Formula & Case & Theory & Remark & Solution energy (taking up bixbyite In2O3 and giving off monoclinic HfO2) [eV per In] & Change in vacuum-level offset upon doping (face nearer the dopants minus far face) [eV] \\
\hline
a free-standing (101) film of 6 cation layers cut from tetragonal (P42/nmc) HfO2 & indexed on a 3.6 × 3.6 × 5.2 Å cell, bare, doped with 2 In for Hf and 1 O vacancy per 45 Å² cell, dopants in the second cation layer & PBEsol on r2SCAN+rVV10 geometries & not checked against measurements; the doped film is only metastable & 0.152 & -0.85 \\